First-principles data

With PBEsol, we obtain for Ti substituting for V in V2NbMoS8 [Imm2] (1 in 4) a near-Fermi-level density of states (DOS, window half-width ≈ 0.4 eV) of 0.488 states/eV per atom, an electron spin polarization in an energy window around EF of 15.76 %, a net spin magnetisation per cell of 3.157 μ_B and a largest on-site spin moment of 1.142 μ_B. With PBEsol, we obtain for the tetragonal MgCu2GeSe4(100) surface [I-42m, #121] (5.7 Å thick layer) a calculated Eg^dir of 1.787 eV. Calculations on the orthorhombic Nb8Fe(001) surface [Fmmm, #69] (6.8 Å thick layer) with N12 yield a workfunction of 4.38 eV. With r²SCAN, we obtain for the orthorhombic Nb6Mo5Pt(001) surface [Immm, #71] (13.5 Å thick layer) a workfunction of 4.59 eV. Calculations on the (0001) surface of Ag8Cu [P-31m] (20.8 Å film) with HSE03 yield a near-Fermi-level density of states (DOS, window half-width ≈ 0.2 eV) of 0.247 states/eV per atom. With HSE06, we obtain for a neutral vacant tantalum site (Va(Ta)) in a sheet of Ta2MoS5Se (36-atom simulation cell) an electron spin polarization in an energy window around EF of -6.45 %, a net spin magnetisation per cell of 3 μ_B and a largest on-site spin moment of 1.118 μ_B. With vdW-DF-cx, we obtain for the tetragonal ZrTaC2(100) surface [P4/nmm, #129] (4.8 Å thick layer) (remark: doubtful: it includes the strain energy of another functional's geometry) a specific surface energy of 3.85 J m-2. Calculations on the rhombohedral Ta6Ru7(10-11) surface [R-3m, #166] (4.4 Å thick layer) with HSE06 yield a calculated VBM–CBM gap of 0.00 eV. With HISS, we obtain for Cr substituting for V (site 2 of 3) in V5Pd [C2/m] (1 in 20) a near-Fermi-level density of states (DOS, window half-width ≈ 0.4 eV) of 0.650 states/eV per atom. With r²SCAN, we obtain for As substituting for S in BiGaO2S [P4mm] (1 in 6) a cell length a of 3.787 Å, a c-axis length of 5.723 Å, a mean dopant–nearest-neighbour distance of 2.348 Å and a relative variation of the volume per atom of 1.396 %. Calculations on the monoclinic CsSnF2Br(010) surface [Cm, #8] (10.7 Å thick layer) with PBEsol yield a specific surface energy of 0.10 J m-2. With TASK, we obtain for a (11-20) thin film of InAl2NAs2 (thickness ≈ 8 Å, indices referred to the ordered cell, P substituted for the outermost As) an E_vac − E_CBM of 3.82 eV. Calculations on cobalt replacing palladium (Co(Pd)) (next to 3 Ag, 6 Pd and 5 Sc) in rhombohedral Sc3Pd4Ag [R-3m, #166] (substituted fraction x = 1/16) with WC (remark: doubtful: it includes the strain energy of another functional's geometry) yield an energy of substitution of 1.44 eV. Calculations on monoclinic NiWO4 [C2/m, #12] with PET-OMat-S (machine-learned potential) yield a shear modulus (VRH average) of 49.49 GPa, a Young's modulus E in the Hill approximation of 131.5 GPa and a ν (Hill average) of 0.328. With HSE06, we obtain for monoclinic ordered Cs0.5Rb0.5SbS2 [C2, #5] a calculated VBM–CBM gap of 2.60 eV. Calculations on a neutral Se-on-P antisite in Y8GaP3Se4 [R-3m] (32-atom cell, from the pure elements) with PBEsol yield an E_form of -0.31 eV.